Computed values

TaS3 (P2_1/m) (start: r²SCAN) was studied in G0W0@r2SCAN, where its excited-electron lifetime at 2 eV from one-shot GW equals 4.7 fs, its G0W0 electron inelastic mean free path at 2 eV equals 1.5 nm, its quasihole lifetime at 2 eV from one-shot GW equals 12.0 fs, its hot-hole inelastic mean free path λh at 2 eV from one-shot GW equals 4.6 nm and its G0W0 electron inelastic mean free path at 5 eV equals 0.8 nm.

Within G0W0@r2SCAN, PbMg2N (P6_3/mmc) is found to have an excited-electron lifetime at 2 eV from one-shot GW of 8.0 fs, a G0W0 electron inelastic mean free path at 2 eV of 11.7 nm, a G0W0 electron inelastic mean free path at 5 eV of 2.0 nm, a quasihole lifetime at 2 eV from one-shot GW of 5.8 fs and a hot-hole inelastic mean free path λh at 2 eV from one-shot GW of 2.9 nm.

Within G0W0@r2SCAN, Ge2Te3 (R-3m) is found to have an excited-electron lifetime at 2 eV from one-shot GW of 14.6 fs, a G0W0 electron inelastic mean free path at 2 eV of 6.6 nm, a G0W0 electron inelastic mean free path at 5 eV of 1.6 nm, a quasihole lifetime at 2 eV from one-shot GW of 3.7 fs and a hot-hole inelastic mean free path λh at 2 eV from one-shot GW of 2.4 nm.

Within G0W0@r2SCAN, GaAu3Ag2 (C2/c) is found to have an excited-electron lifetime at 2 eV from one-shot GW of 15.3 fs, a G0W0 electron inelastic mean free path at 2 eV of 16.3 nm, a G0W0 electron inelastic mean free path at 5 eV of 3.1 nm, a quasihole lifetime at 2 eV from one-shot GW of 16.2 fs and a hot-hole inelastic mean free path λh at 2 eV from one-shot GW of 14.1 nm.

Within G0W0@r2SCAN, AcB4 (P4/mbm) (start: r²SCAN) is found to have an excited-electron lifetime at 2 eV from one-shot GW of 8.7 fs, a G0W0 electron inelastic mean free path at 2 eV of 6.1 nm, a quasihole lifetime at 2 eV from one-shot GW of 8.9 fs, a hot-hole inelastic mean free path λh at 2 eV from one-shot GW of 3.1 nm and a G0W0 electron inelastic mean free path at 5 eV of 1.3 nm.

Within G0W0@r2SCAN, Ag2LiSb (Cmcm) is found to have an excited-electron lifetime at 2 eV from one-shot GW of 14.0 fs, a G0W0 electron inelastic mean free path at 2 eV of 10.5 nm, a G0W0 electron inelastic mean free path at 5 eV of 2.6 nm, a quasihole lifetime at 2 eV from one-shot GW of 8.2 fs and a hot-hole inelastic mean free path λh at 2 eV from one-shot GW of 5.7 nm.

Bi4S5 (I4/m) (start: r²SCAN) was studied in G0W0@r2SCAN, where its excited-electron lifetime at 2 eV from one-shot GW equals 3.7 fs, its G0W0 electron inelastic mean free path at 2 eV equals 2.6 nm, its quasihole lifetime at 2 eV from one-shot GW equals 25.0 fs, its hot-hole inelastic mean free path λh at 2 eV from one-shot GW equals 6.0 nm and its G0W0 electron inelastic mean free path at 5 eV equals 1.5 nm.

Within G0W0@r2SCAN, Sn2SbSe (R-3m) is found to have an excited-electron lifetime at 2 eV from one-shot GW of 13.4 fs, a G0W0 electron inelastic mean free path at 2 eV of 13.6 nm, a G0W0 electron inelastic mean free path at 5 eV of 2.4 nm, a quasihole lifetime at 2 eV from one-shot GW of 5.8 fs and a hot-hole inelastic mean free path λh at 2 eV from one-shot GW of 4.5 nm.

Be3Mg (Pm-3m) (start: r²SCAN) was studied in G0W0@r2SCAN, where its excited-electron lifetime at 2 eV from one-shot GW equals 7.7 fs, its G0W0 electron inelastic mean free path at 2 eV equals 8.1 nm, its quasihole lifetime at 2 eV from one-shot GW equals 7.3 fs, its hot-hole inelastic mean free path λh at 2 eV from one-shot GW equals 8.7 nm and its G0W0 electron inelastic mean free path at 5 eV equals 2.4 nm.

Within G0W0@r2SCAN, Ag3Zn5Al3 (R3m) (start: r²SCAN) is found to have an excited-electron lifetime at 2 eV from one-shot GW of 12.9 fs, a G0W0 electron inelastic mean free path at 2 eV of 12.7 nm, a quasihole lifetime at 2 eV from one-shot GW of 12.5 fs, a hot-hole inelastic mean free path λh at 2 eV from one-shot GW of 12.4 nm and a G0W0 electron inelastic mean free path at 5 eV of 3.7 nm.

Within G0W0@r2SCAN, HgSb2 (P-3m1) is found to have an excited-electron lifetime at 2 eV from one-shot GW of 7.9 fs, a G0W0 electron inelastic mean free path at 2 eV of 10.1 nm, a G0W0 electron inelastic mean free path at 5 eV of 2.6 nm, a quasihole lifetime at 2 eV from one-shot GW of 11.2 fs and a hot-hole inelastic mean free path λh at 2 eV from one-shot GW of 9.9 nm.

Within G0W0@r2SCAN, MnP-type NiGe is found to have an excited-electron lifetime at 2 eV from one-shot GW of 9.1 fs, a G0W0 electron inelastic mean free path at 2 eV of 7.4 nm, a G0W0 electron inelastic mean free path at 5 eV of 1.7 nm, a quasihole lifetime at 2 eV from one-shot GW of 9.4 fs and a hot-hole inelastic mean free path λh at 2 eV from one-shot GW of 1.0 nm.

Y2PSe (P4/mmm) was studied in G0W0@r2SCAN, where its excited-electron lifetime at 2 eV from one-shot GW equals 6.3 fs, its G0W0 electron inelastic mean free path at 2 eV equals 4.4 nm, its G0W0 electron inelastic mean free path at 5 eV equals 1.1 nm, its quasihole lifetime at 2 eV from one-shot GW equals 19.0 fs and its hot-hole inelastic mean free path λh at 2 eV from one-shot GW equals 8.7 nm.

In3Se4 (R-3m) was studied in G0W0@r2SCAN, where its excited-electron lifetime at 2 eV from one-shot GW equals 4.6 fs, its G0W0 electron inelastic mean free path at 2 eV equals 1.8 nm, its G0W0 electron inelastic mean free path at 5 eV equals 1.4 nm, its quasihole lifetime at 2 eV from one-shot GW equals 15.2 fs and its hot-hole inelastic mean free path λh at 2 eV from one-shot GW equals 5.4 nm.

Within G0W0@r2SCAN, Ga5Sb2 (R-3m) (start: r²SCAN) is found to have an excited-electron lifetime at 2 eV from one-shot GW of 8.6 fs, a G0W0 electron inelastic mean free path at 2 eV of 9.8 nm, a quasihole lifetime at 2 eV from one-shot GW of 6.2 fs, a hot-hole inelastic mean free path λh at 2 eV from one-shot GW of 5.9 nm and a G0W0 electron inelastic mean free path at 5 eV of 3.0 nm.

Mo2Si (I4/mcm) was studied in G0W0@r2SCAN, where its excited-electron lifetime at 2 eV from one-shot GW equals 5.6 fs, its G0W0 electron inelastic mean free path at 2 eV equals 1.9 nm, its G0W0 electron inelastic mean free path at 5 eV equals 0.8 nm, its quasihole lifetime at 2 eV from one-shot GW equals 5.8 fs and its hot-hole inelastic mean free path λh at 2 eV from one-shot GW equals 2.1 nm.

GaAu4Pt2 (Cmmm) was studied in G0W0@r2SCAN, where its excited-electron lifetime at 2 eV from one-shot GW equals 15.6 fs, its G0W0 electron inelastic mean free path at 2 eV equals 12.4 nm, its G0W0 electron inelastic mean free path at 5 eV equals 2.9 nm, its quasihole lifetime at 2 eV from one-shot GW equals 9.3 fs and its hot-hole inelastic mean free path λh at 2 eV from one-shot GW equals 1.8 nm.

Within G0W0@r2SCAN, TaHf3C4 (R-3m) is found to have an excited-electron lifetime at 2 eV from one-shot GW of 11.6 fs, a G0W0 electron inelastic mean free path at 2 eV of 8.0 nm, a G0W0 electron inelastic mean free path at 5 eV of 2.1 nm, a quasihole lifetime at 2 eV from one-shot GW of 17.1 fs and a hot-hole inelastic mean free path λh at 2 eV from one-shot GW of 9.8 nm.

Au3ZnGa3 (R3m) (start: r²SCAN) was studied in G0W0@r2SCAN, where its excited-electron lifetime at 2 eV from one-shot GW equals 13.9 fs, its G0W0 electron inelastic mean free path at 2 eV equals 12.4 nm, its quasihole lifetime at 2 eV from one-shot GW equals 10.6 fs, its hot-hole inelastic mean free path λh at 2 eV from one-shot GW equals 9.1 nm and its G0W0 electron inelastic mean free path at 5 eV equals 2.7 nm.

Ta3MgN4 (P6_3/mmc) (start: r²SCAN) was studied in G0W0@r2SCAN, where its excited-electron lifetime at 2 eV from one-shot GW equals 8.7 fs, its G0W0 electron inelastic mean free path at 2 eV equals 3.8 nm, its quasihole lifetime at 2 eV from one-shot GW equals 2.9 fs, its hot-hole inelastic mean free path λh at 2 eV from one-shot GW equals 0.6 nm and its G0W0 electron inelastic mean free path at 5 eV equals 0.8 nm.

Sb2Te (P-3m1) was studied in G0W0@r2SCAN, where its excited-electron lifetime at 2 eV from one-shot GW equals 10.1 fs, its G0W0 electron inelastic mean free path at 2 eV equals 12.1 nm, its G0W0 electron inelastic mean free path at 5 eV equals 2.3 nm, its quasihole lifetime at 2 eV from one-shot GW equals 6.0 fs and its hot-hole inelastic mean free path λh at 2 eV from one-shot GW equals 6.8 nm.

theta-Ni2Si (P63/mmc) was studied in G0W0@r2SCAN, where its excited-electron lifetime at 2 eV from one-shot GW equals 8.5 fs, its G0W0 electron inelastic mean free path at 2 eV equals 5.7 nm, its G0W0 electron inelastic mean free path at 5 eV equals 2.2 nm, its quasihole lifetime at 2 eV from one-shot GW equals 3.7 fs and its hot-hole inelastic mean free path λh at 2 eV from one-shot GW equals 0.5 nm.

Sc4CN3 (Pm-3m) was studied in G0W0@r2SCAN, where its excited-electron lifetime at 2 eV from one-shot GW equals 9.6 fs, its G0W0 electron inelastic mean free path at 2 eV equals 7.0 nm, its G0W0 electron inelastic mean free path at 5 eV equals 1.7 nm, its quasihole lifetime at 2 eV from one-shot GW equals 3.6 fs and its hot-hole inelastic mean free path λh at 2 eV from one-shot GW equals 0.8 nm.

Within G0W0@r2SCAN, Cu4Te3 (R-3m) (start: r²SCAN) is found to have an excited-electron lifetime at 2 eV from one-shot GW of 16.9 fs, a G0W0 electron inelastic mean free path at 2 eV of 6.5 nm, a quasihole lifetime at 2 eV from one-shot GW of 4.0 fs, a hot-hole inelastic mean free path λh at 2 eV from one-shot GW of 0.5 nm and a G0W0 electron inelastic mean free path at 5 eV of 1.6 nm.

Within G0W0@r2SCAN, Hf2Te3 (R-3) (start: r²SCAN) is found to have an excited-electron lifetime at 2 eV from one-shot GW of 3.1 fs, a G0W0 electron inelastic mean free path at 2 eV of 0.6 nm, a quasihole lifetime at 2 eV from one-shot GW of 9.9 fs, a hot-hole inelastic mean free path λh at 2 eV from one-shot GW of 4.0 nm and a G0W0 electron inelastic mean free path at 5 eV of 0.7 nm.

Within G0W0@r2SCAN, MgCdIn2 (I4/mmm) is found to have an excited-electron lifetime at 2 eV from one-shot GW of 12.1 fs, a G0W0 electron inelastic mean free path at 2 eV of 18.0 nm, a G0W0 electron inelastic mean free path at 5 eV of 3.9 nm, a quasihole lifetime at 2 eV from one-shot GW of 8.5 fs and a hot-hole inelastic mean free path λh at 2 eV from one-shot GW of 11.6 nm.

Cu2BN (P-3m1) (start: r²SCAN) was studied in G0W0@r2SCAN, where its excited-electron lifetime at 2 eV from one-shot GW equals 10.7 fs, its G0W0 electron inelastic mean free path at 2 eV equals 10.0 nm, its quasihole lifetime at 2 eV from one-shot GW equals 19.3 fs, its hot-hole inelastic mean free path λh at 2 eV from one-shot GW equals 2.6 nm and its G0W0 electron inelastic mean free path at 5 eV equals 2.7 nm.

Within G0W0@r2SCAN, Ac2Te3S2 (Cmmm) is found to have an excited-electron lifetime at 2 eV from one-shot GW of 21.0 fs, a G0W0 electron inelastic mean free path at 2 eV of 11.1 nm, a G0W0 electron inelastic mean free path at 5 eV of 1.7 nm, a quasihole lifetime at 2 eV from one-shot GW of 14.6 fs and a hot-hole inelastic mean free path λh at 2 eV from one-shot GW of 6.9 nm.

Within G0W0@r2SCAN, Au3PdH (P4/nmm) (start: r²SCAN) is found to have an excited-electron lifetime at 2 eV from one-shot GW of 14.2 fs, a G0W0 electron inelastic mean free path at 2 eV of 16.9 nm, a quasihole lifetime at 2 eV from one-shot GW of 14.9 fs, a hot-hole inelastic mean free path λh at 2 eV from one-shot GW of 4.0 nm and a G0W0 electron inelastic mean free path at 5 eV of 2.8 nm.

Within G0W0@r2SCAN, TaTiN2 (P6_3/mmc) is found to have an excited-electron lifetime at 2 eV from one-shot GW of 1.9 fs, a G0W0 electron inelastic mean free path at 2 eV of 0.5 nm, a G0W0 electron inelastic mean free path at 5 eV of 0.4 nm, a quasihole lifetime at 2 eV from one-shot GW of 6.6 fs and a hot-hole inelastic mean free path λh at 2 eV from one-shot GW of 3.1 nm.

Within G0W0@r2SCAN, CsSr2As (R-3m) (start: r²SCAN) is found to have an excited-electron lifetime at 2 eV from one-shot GW of 1.5 fs, a G0W0 electron inelastic mean free path at 2 eV of 0.5 nm, a quasihole lifetime at 2 eV from one-shot GW of 4.4 fs, a hot-hole inelastic mean free path λh at 2 eV from one-shot GW of 0.8 nm and a G0W0 electron inelastic mean free path at 5 eV of 0.3 nm.

Within G0W0@r2SCAN, CuBe (Pm-3m) is found to have an excited-electron lifetime at 2 eV from one-shot GW of 12.7 fs, a G0W0 electron inelastic mean free path at 2 eV of 17.3 nm, a G0W0 electron inelastic mean free path at 5 eV of 3.9 nm, a quasihole lifetime at 2 eV from one-shot GW of 11.0 fs and a hot-hole inelastic mean free path λh at 2 eV from one-shot GW of 7.3 nm.